First-principles data

Crystal; Symmetry; System; Method; Remark; Result
CrMgO₂; P4/mmm, #123; -; DFT (r2SCAN); not the ground state; lowest zone-centre optic mode frequency (negative when imaginary) 234.0 cm^-1
SnMnF₆; P1̄, #2; lattice fixed to that of CuSnF₆; MACE-MPA-0 (machine-learned potential); doubtful; lowest zone-centre optic mode frequency (negative when imaginary) 109.4 cm^-1
PtWTa₆; I4/mmm, #139; -; DFT (r2SCAN); -; lowest zone-centre optic mode frequency (negative when imaginary) 102.2 cm^-1
NiBa₃O₄; R3̄c, #167; -1.2% axial strain in the [112̄0] direction; MACE-MPA-0+D3(BJ) (machine-learned potential); -; lowest zone-centre optic mode frequency (negative when imaginary) 43.52 cm^-1
AlGa₂In₂P₅; R3m, #160; -; DFT (r2SCAN); -; "lowest zone-centre optic mode frequency (negative when imaginary) 44.95 cm^-1; κl,avg (300 K) 32.72 W/m·K; phonon thermal conductivity perpendicular to the c-axis at room temperature 37.71 W/m·K; average κL at room temperature (isotopically pure) 33.34 W/m·K"
SrO₃; Aea2, #41; -; MACE-MPA-0 (machine-learned potential); doubtful: it relaxed to a cell whose proportions differ from the given one's by over 8%; lowest zone-centre optic mode frequency (negative when imaginary) 83.23 cm^-1
RuSrTeO₆; P312, #149; -2.4% strain along [0001], no Poisson relaxation; DFT (PBEsol); -; lowest zone-centre optic mode frequency (negative when imaginary) 136.1 cm^-1
Sr2CaPd3Si6; C2/m; -; DFT (r2SCAN); doubtful: it relaxed to a cell whose proportions differ from the given one's by over 8%; lowest zone-centre optic mode frequency (negative when imaginary) 74.68 cm^-1
CdZnO₂; P4/mmm, #123; -; DFT (r2SCAN); -; lowest zone-centre optic mode frequency (negative when imaginary) -101.1 cm^-1
GeSi₅C₂; Pmm2, #25; +1.2% axial strain in the [100] direction; hybrid DFT (HSE06); -; lowest zone-centre optic mode frequency (negative when imaginary) 105.7 cm^-1
TaAgCl₆; R3̄, #148; P = 1 GPa; HISS; -; lowest zone-centre optic mode frequency (negative when imaginary) 44.34 cm^-1
bismuth sulfide; C2/m, #12; -; rVV10; doubtful: it relaxed to a cell whose proportions differ from the given one's by over 8%; lowest zone-centre optic mode frequency (negative when imaginary) 40.30 cm^-1
In₄As₂PSb; I4̄, #82; -; PET-MAD-S 1.6 (machine-learned potential); -; lowest zone-centre optic mode frequency (negative when imaginary) 52.77 cm^-1
Cu₂Ca; Imma, #74; lattice fixed to that of CaAu₂; DFT (r2SCAN); -; lowest zone-centre optic mode frequency (negative when imaginary) -52.19 cm^-1
strontium zinc oxide; Cmcm, #63; -; rigid-ion Morse (force field); -; lowest zone-centre optic mode frequency (negative when imaginary) -38.92 cm^-1
SnCuNiMg; F4̄3m, #216; -; PET-OMat-S (machine-learned potential); -; lowest zone-centre optic mode frequency (negative when imaginary) 102.2 cm^-1
SrMg₂S₃; P3̄m1, #164; -; MACE-MPA-0 (machine-learned potential); -; lowest zone-centre optic mode frequency (negative when imaginary) 95.44 cm^-1
Zn₄SnTe₅; Imm2, #44; -; DFT (r2SCAN); -; lowest zone-centre optic mode frequency (negative when imaginary) 21.02 cm^-1
SnB₂TiO₆; R3̄, #148; under biaxial strain of +1.6% in the (112̄0) plane, other dimensions fixed; DFT (PBEsol); -; "lowest zone-centre optic mode frequency (negative when imaginary) -84.53 cm^-1; average electronic part of the relative permittivity 5.706; directionally averaged long-wavelength refractive index 2.389"
FeCr2S4; C2/m; -; PET-OMat-S (machine-learned potential); -; lowest zone-centre optic mode frequency (negative when imaginary) 115.5 cm^-1
AgMgCsTe₂; I4̄m2, #119; -; DFT (r2SCAN); -; "lowest zone-centre optic mode frequency (negative when imaginary) 41.99 cm^-1; κl,avg (300 K) 0.729 W/m·K; phonon thermal conductivity perpendicular to the c-axis at room temperature 0.901 W/m·K; lattice thermal conductivity κL along c at room temperature 0.385 W/m·K; average κL at room temperature (isotopically pure) 0.737 W/m·K"
YBaSb; P4/nmm, #129; -; PET-OMat-S (machine-learned potential); -; lowest zone-centre optic mode frequency (negative when imaginary) 53.21 cm^-1
LiNaTeO₄; I4̄, #82; +2.4% strain along [110], no Poisson relaxation; PET-OMAD-S (machine-learned potential); -; lowest zone-centre optic mode frequency (negative when imaginary) 138.4 cm^-1
Mg2SnZn2Te5; Imm2; on the lattice of Cd2SnZn2Te5; DFT (r2SCAN); -; "lowest zone-centre optic mode frequency (negative when imaginary) 26.16 cm^-1; average electronic part of the relative permittivity 7.264; directionally averaged long-wavelength refractive index 2.695"
HgSnS₂; R3̄m, #166; -; DFT (PBEsol); -; lowest zone-centre optic mode frequency (negative when imaginary) 20.91 cm^-1
Mo3SnS7Te; P3m1; -; r²SCAN+D3(BJ); -; lowest zone-centre optic mode frequency (negative when imaginary) 16.13 cm^-1
ZrNa₂Rb₂S₃Se; P1, #1; -; DFT (r2SCAN); -; "lowest zone-centre optic mode frequency (negative when imaginary) 42.07 cm^-1; average electronic part of the relative permittivity 2.957; directionally averaged long-wavelength refractive index 1.720"
Cu₄Zr₆TiSc; I4mm, #107; -1.2% (001) biaxial strain; SevenNet-l3i5 (machine-learned potential); -; lowest zone-centre optic mode frequency (negative when imaginary) 58.86 cm^-1
Hg₂STe; P4̄m2, #115; +3% (001) biaxial strain; DFT (PBEsol); -; lowest zone-centre optic mode frequency (negative when imaginary) 19.42 cm^-1
Ge₂C₃; R3m, #160; -; GFN1-xTB (tight binding); -; lowest zone-centre optic mode frequency (negative when imaginary) -175.6 cm^-1
Sn₂Rh; I4/mcm, #140; -; hybrid DFT (HSE06); -; lowest zone-centre optic mode frequency (negative when imaginary) 95.85 cm^-1
Tl₂H₂I₃Br; Fmm2, #42; -0.5% (001) biaxial strain; PET-MAD-S 1.6 (machine-learned potential); -; lowest zone-centre optic mode frequency (negative when imaginary) 19.54 cm^-1